{"compound": "TiSi15C16", "space_group": "No. 156", "system": "(20-21) face", "method": "DFT-r2SCAN", "remark": "may be polar", "surface energy γ [J m-2]": 3.30}
{"compound": "MoTc2Si", "space_group": "No. 131", "system": "(211) face", "method": "DFT-r2SCAN", "surface energy γ [J m-2]": 2.29}
{"compound": "Lu4C3", "space_group": "No. 220", "system": "(110) face", "method": "DFT-r2SCAN", "surface energy γ [J m-2]": 1.97}
{"compound": "K3Pb5ThF17", "space_group": "No. 1", "system": "(110) face", "method": "DFT-r2SCAN", "surface energy γ [J m-2]": 0.37}
{"compound": "CsNdCuTe3", "space_group": "No. 11", "system": "(10-1) face", "method": "r²SCAN+rVV10", "surface energy γ [J m-2]": 0.33}
{"compound": "LuCu2ScS4", "space_group": "No. 156", "system": "(01-13) face", "method": "DFT-r2SCAN", "surface energy γ [J m-2]": 0.57}
{"compound": "Ga3AlP4", "space_group": "I-42m", "system": "(102) surface", "method": "DFT-r2SCAN", "surface energy γ [J m-2]": 0.95}
{"compound": "triclinic La2W2O9", "system": "(100) face", "method": "DFT-r2SCAN", "surface energy γ [J m-2]": 0.61}
{"compound": "MgIrIn", "space_group": "No. 131", "system": "(112) face", "method": "DFT-r2SCAN", "surface energy γ [J m-2]": 1.28}
{"compound": "corundum-type V2O3", "space_group": "R-3c", "system": "(01-12) surface", "method": "DFT-r2SCAN", "surface energy γ [J m-2]": 1.38}
{"compound": "TaNiAl", "space_group": "No. 216", "system": "(331) face, spin polarization neglected", "method": "DFT-r2SCAN", "remark": "may be polar", "surface energy γ [J m-2]": 2.64}
{"compound": "Pt2BiS", "space_group": "P4/nmm", "system": "(101) surface", "method": "DFT-r2SCAN", "surface energy γ [J m-2]": 0.24}
{"compound": "Tl2Sn2S5", "space_group": "C2/c", "system": "(010) surface", "method": "r²SCAN+rVV10", "surface energy γ [J m-2]": 0.35}
{"compound": "LiScO2", "space_group": "Pnma", "system": "(011) surface", "method": "r²SCAN+rVV10", "surface energy γ [J m-2]": 1.42}
{"compound": "PaRu3C", "space_group": "No. 221", "system": "(100) face", "method": "r²SCAN+rVV10", "surface energy γ [J m-2]": 2.26}
{"compound": "MgAs2O6", "space_group": "No. 162", "system": "(0001) face", "method": "DFT-r2SCAN", "surface energy γ [J m-2]": 1.07}
{"compound": "Fe3Ni", "space_group": "No. 223", "system": "(211) face", "method": "DFT-r2SCAN", "surface energy γ [J m-2]": 2.31}
{"compound": "ScS", "space_group": "No. 194", "system": "(10-11) face", "method": "DFT-r2SCAN", "surface energy γ [J m-2]": 1.16}
{"compound": "orthorhombic Sr2Si", "space_group": "Pnma", "system": "(011) surface", "method": "DFT-r2SCAN", "surface energy γ [J m-2]": 0.64}
{"compound": "CsBr2Cl5", "space_group": "No. 2", "system": "(001) face", "method": "r²SCAN+rVV10", "surface energy γ [J m-2]": 0.15}
{"compound": "LiFe2GaRh2O8", "space_group": "No. 96", "system": "(101) face", "method": "r²SCAN+U", "surface energy γ [J m-2]": 1.63}
{"compound": "GeSiB2As4O13", "space_group": "No. 1", "system": "(100) face", "method": "DFT-r2SCAN", "surface energy γ [J m-2]": 0.45}
{"compound": "SrCaMn2Bi2H2", "space_group": "No. 99", "system": "(103) face", "method": "DFT-r2SCAN", "remark": "may be polar", "surface energy γ [J m-2]": 0.66}
{"compound": "W3B2C2", "space_group": "No. 194", "system": "(10-12) face", "method": "DFT-r2SCAN", "surface energy γ [J m-2]": 3.91}